First-principles data

diamond-cubic Ge [Fd-3m], S$_\text{Ge}$–S$_\text{Ge}$, at the measured lattice, charge +2, D3d symmetry, local vibrational mode: the highest of 2, shared by the defect's S and S, 2-fold degenerate; DFT (PBEsol); harmonic wavenumber for a supercell of 64 lattice sites with single-k-point sampling 299 cm^-1
a-Ta$_2$O$_5$ with OH coverage of 4.7 nm⁻², C atom (bonded to H, N and C; one of 2 alike) of intact adsorbed pyridine, adsorption density 0.79 nm⁻²; PBEsol ΔSCF on r2SCAN+rVV10 geometries (remark: its lab check passed, but had no case like this; one small patch, and a learned potential made the glass; the surface is metastable, as it has a lower form); C 1s core ionization energy (relative to the vacuum level of the surface with no adsorbate, calibrated using one experimental peak) 290.42 eV
the reaction Mo(NH3)Cp2* → Mo(NH3)(Cp)* + (Cp)* on Mo/N-terminated β-Mo2N(001); harmonic transition-state theory on r2SCAN+rVV10//rev-vdW-DF2 (remark: the same calculation in rev-vdW-DF2 missed its lab check on barriers; the barrier may be far too high, as the path may not begin at the reactant's lowest pose; no saddle was found on the path); common logarithm of the rate constant of the back reaction in s⁻¹ per site, at 300 °C and unit coverages 9.5
amorphous InGaZnO_x (In/Ga/Zn molar ratio 1/1/2), In atom (bonded to 5 O at 2.07 to 2.20 Å), no defects, quench #8; LAK on r2SCAN geometries (remark: such values missed their lab check, which had only other elements; a learned potential made the glass); ¹¹⁵In quadrupolar coupling constant C_Q 230 MHz